DFT results

[r2SCAN on r2SCAN+rVV10 geometries] α-cristobalite SiO2(101) surface with 4.9 single silanol groups per nm², O atom (in C6H20HfN3O3Sn; bonded to H and Sn; accepting an H bond from O) of the adsorbed product of the step Sn-O-H* + Hf(NMe2)4 → Sn-O-Hf(NMe2)3* + HNMe2 (earlier: SnCl4 binds at O-H and loses Cl as HCl, then H2O replaces the grafted group's Cl with OH, releasing HCl (three times)), coverage 0.61 per nm² (remark: the product may have lower forms): ground-state QTAIM charge of O = -1.27 e, Bader charge on core-ionised O, counting the hole's positive charge = -0.78 e, Bader electron gain ΔN of the adsorbate in response to core ionization (overestimates the transferred charge) = 0.15